Computed values

Calculations on the reaction N-[C2H6ClSi]* + MoO2Cl2 → N-MoOCl2(O[C2H6ClSi])* at a full inhibitor layer of dichlorodimethylsilane (bound by SiMe2Cl2 + H* → SiC2H6Cl* + HCl; 2.6 per nm²) on a-Si₃N₄ with an areal density of 4.3 per nm² for NH₂ and 4.3 per nm² for NH (in-plane cell area 1.16 nm², pressure of the gas 10 Pa) with transition-state theory on rev-vdW-DF2//r2SCAN+rVV10 (remark: not checked against measurements; an unconfirmed saddle; its edge-sharing tetrahedra may be unusually reactive; one patch of a glass that a learned potential made; the slab has a lower form; with estimated vibrations) yield a log10 of the first-order rate constant for reaction of the adsorbed species, in s⁻¹, at 400 °C of -3.3.
Calculations on the reaction [CH2O]* + Hf(NEtMe)4 → NEtMe* + [CH2O]Hf(NEtMe)3* (Hf(NEtMe)4 = tetrakis(ethylmethylamido)hafnium) at a full inhibitor layer of trimethoxy(propyl)silane (bound by Si(nPr)(OMe)3 → SiC5H13O2* + CH2O* + ½ H2; 2.0 per nm²) on pristine W(110) (in-plane cell area 1.48 nm², pressure of the gas 10 Pa) with transition-state theory on optB88-vdW//r2SCAN+rVV10 (remark: not checked against measurements; other bonds change too; with estimated vibrations) yield a log10 of the first-order rate constant for reaction of the adsorbed species, in s⁻¹, at 250 °C of -11.5.
Calculations on the reaction [C2H3O2]* + Ru(chd)(CO)3 → [C2H3O2]Ru(chd)(CO)2* + CO (Ru(chd)(CO)3 = tricarbonyl(1,3-cyclohexadiene)ruthenium) at a full inhibitor layer of acetic acid (bound by AcOH + OH* → C2H3O2* + H2O; 3.4 per nm²) on amorphous SiO₂ with 4.1 OH/nm² (in-plane cell area 1.45 nm², pressure of the gas 10 Pa) with transition-state theory on optB88-vdW//r2SCAN+rVV10 (remark: not checked against measurements; from a constrained structure, not a true saddle; one patch of a glass that a learned potential made; the slab has a lower form; with estimated vibrations) yield a log10 of the first-order rate constant for reaction of the adsorbed species, in s⁻¹, at 250 °C of -2.3.
With transition-state theory on optB88-vdW//r2SCAN+rVV10, we obtain for the reaction O-H* + Ru(EtCp)2 → O-Ru(EtCp)* + EtCpH (Ru(EtCp)2 = bis(ethylcyclopentadienyl)ruthenium) on wz-CoO(0001) with 5.7 bridging OH nm⁻², as a model of the native oxide on cobalt (in-plane cell area 1.40 nm², pressure of the gas 10 Pa) (remark: r2SCAN+rVV10 missed its lab check on sticking probabilities; this method nearly closes the oxide's gap) a log10 of the first-order rate constant for reaction of the adsorbed species, in s⁻¹, at 250 °C of -2.6.
With transition-state theory on rev-vdW-DF2//r2SCAN+rVV10, we obtain for the reaction MoCl5 → MoCl4* + Cl* at a full inhibitor layer of HCOOH (bound by HCOOH + OH* → CHO2* + H2O; 4.5 per nm²), less one molecule per cell, on amorphous Al₂O₃ with 7.2 OH/nm² (in-plane cell area 1.11 nm², pressure of the gas 10 Pa) (remark: not checked against measurements; from a constrained structure, not a true saddle; one patch of a glass that a learned potential made; the slab has a lower form; with estimated vibrations) a log10 of the first-order rate constant for reaction of the adsorbed species, in s⁻¹, at 400 °C of -3.9.
With transition-state theory on HSE06-D3(BJ)//r2SCAN+rVV10, we obtain for the reaction Hf(NMe2)4 → HfC8H24N4(H)* (in which the surface's O-H bond parts, with what it took from the surface in brackets; Hf(NMe2)4 = tetrakis(dimethylamido)hafnium) at a full inhibitor layer of ethanol (bound by EtOH + OH* → C2H5O* + H2O; 5.9 per nm²), less one molecule per cell, on amorphous HfO₂ with 6.7 OH/nm² (in-plane cell area 1.19 nm², pressure of the gas 10 Pa) (remark: not checked against measurements; one patch of a glass that a learned potential made; with estimated vibrations) a log10 of the first-order rate constant for reaction of the adsorbed species, in s⁻¹, at 250 °C of 2.7.
With transition-state theory on optB88-vdW//r2SCAN+rVV10, we obtain for the reaction SiMe3(NMe2) → SiMe3* + NMe2* (SiMe3(NMe2) = (dimethylamino)trimethylsilane) on pristine Ru(101̄0) (in-plane cell area 0.92 nm², pressure of the gas 10 Pa) (remark: r2SCAN+rVV10 missed its lab check on sticking probabilities; its electronic state is in doubt; r2SCAN+rVV10's magnetism here may be an artefact; with estimated vibrations) a log10 of the first-order rate constant for reaction of the adsorbed species, in s⁻¹, at 250 °C of 1.6.
With transition-state theory on rev-vdW-DF2//r2SCAN+rVV10, we obtain for the reaction Ge2H6 → GeH2(GeH3)* + H* on germanium (100) surface, 2×1 dimer reconstruction, with one hydrogen atom on each dimer atom (in-plane cell area 1.28 nm², pressure of the gas 10 Pa) (remark: this method missed its lab check on sticking probabilities; with estimated vibrations) a log10 of the first-order rate constant for reaction of the adsorbed species, in s⁻¹, at 250 °C of -2.5.
Calculations on the reaction MoCl5 → MoCl4* + Cl* on amorphous WO3 with 4.1 OH per nm² (a model of tungsten's native oxide) (1.46 nm² cell, gas at 10 Pa) with transition-state theory on rev-vdW-DF2//r2SCAN+rVV10 (remark: this method missed its lab check on sticking probabilities; one patch of a glass that a learned potential made; the saddle may be that of another motion; with estimated vibrations) yield a log10 of the first-order rate constant for reaction of the adsorbed species, in s⁻¹, at 250 °C of 7.3.
With transition-state theory on rev-vdW-DF2//r2SCAN+rVV10, we obtain for the reaction [C2H3O2]* + HfCp(NMe2)3 → NMe2* + [C2H3O2]Hf(C5H5)(NMe2)2* (HfCp(NMe2)3 = (cyclopentadienyl)tris(dimethylamido)hafnium) at a full inhibitor layer of acetic acid (bound by AcOH → C2H3O2* + ½ H2; 6.7 per nm²) on pristine Cu(111) (in-plane cell area 1.48 nm², pressure of the gas 10 Pa) (remark: not checked against measurements; a surface atom is drawn up, over an unknown barrier; from a constrained structure, not a true saddle; with estimated vibrations) a log10 of the first-order rate constant for reaction of the adsorbed species, in s⁻¹, at 250 °C of -11.7.
Calculations on the reaction Ru(tmm)(CO)3 → Ru(tmm)(CO)2* + CO (Ru(tmm)(CO)3 = tricarbonyl(trimethylenemethane)ruthenium) at a full inhibitor layer of aniline (bound by aniline + OH* → C6H6N* + H2O; 4.2 per nm²) on OH-covered Cu₂O(100) (5.6 bridging OH per nm²), a model for native Cu oxide (in-plane cell area 1.43 nm², pressure of the gas 10 Pa) with transition-state theory on HSE06-D3(BJ)//r2SCAN+rVV10 (remark: not checked against measurements; from a constrained structure, not a true saddle; with estimated vibrations) yield a log10 of the first-order rate constant for reaction of the adsorbed species, in s⁻¹, at 250 °C of -31.4.
Calculations on the reaction MoCl5 → MoCl4* + Cl* at a full inhibitor layer of 3-hexyne (bound by hexyne + H* → C6H11*; 2.7 per nm²), less one molecule per cell, on amorphous TiO₂ with 4.1 OH/nm² (in-plane cell area 1.46 nm², pressure of the gas 10 Pa) with transition-state theory on optB88-vdW//r2SCAN+rVV10 (remark: not checked against measurements; an unconfirmed saddle; one patch of a glass that a learned potential made; with estimated vibrations) yield a log10 of the first-order rate constant for reaction of the adsorbed species, in s⁻¹, at 400 °C of 9.0.
Calculations on the reaction [C4H12NSi]* + Mo(NMe2)4 → NMe2* + [C4H12NSi]Mo(NMe2)3* (Mo(NMe2)4 = tetrakis(dimethylamido)molybdenum) at a full inhibitor layer of bis(dimethylamino)dimethylsilane (bound by SiMe2(NMe2)2 → SiC4H12N* + C2H6N*; 1.1 per nm²) on bare (100) face of TiN (in-plane cell area 1.78 nm², pressure of the gas 10 Pa) with transition-state theory on rev-vdW-DF2//r2SCAN+rVV10 (remark: not checked against measurements; a higher saddle may lie on the way; from a constrained structure, not a true saddle; its electronic state is in doubt; with estimated vibrations) yield a log10 of the first-order rate constant for reaction of the adsorbed species, in s⁻¹, at 250 °C of -31.7.
With transition-state theory on optB88-vdW//r2SCAN+rVV10, we obtain for the reaction O-[C3H9Si]* + MoO2Cl2 → O-MoOCl2(O[C3H9Si])* at a full inhibitor layer of (dimethylamino)trimethylsilane (bound by SiMe3(NMe2) + H* → SiC3H9* + C2H7N; 3.4 per nm²), less one molecule per cell, on OH- and H-passivated Si(100)-(2×1) with one of each on every dimer and the OH groups lined up on a single side of the row (in-plane cell area 1.18 nm², pressure of the gas 10 Pa) (remark: not checked against measurements; with estimated vibrations) a log10 of the first-order rate constant for reaction of the adsorbed species, in s⁻¹, at 400 °C of 1.5.
Calculations on the reaction [C2H3O2]H* + Hf(NMe2)4 → [C2H3O2]Hf(NMe2)3* + HNMe2 (Hf(NMe2)4 = tetrakis(dimethylamido)hafnium) at a full inhibitor layer of acetic acid (bound by AcOH + OH* → C2H3O2* + H2O; 3.9 per nm²), less one molecule per cell, on amorphous Ta₂O₅ with 4.7 OH/nm² (in-plane cell area 1.27 nm², pressure of the gas 10 Pa) with transition-state theory on HSE06-D3(BJ)//r2SCAN+rVV10 (remark: not checked against measurements; one patch of a glass that a learned potential made; the slab has a lower form; with estimated vibrations) yield a log10 of the first-order rate constant for reaction of the adsorbed species, in s⁻¹, at 250 °C of 10.1.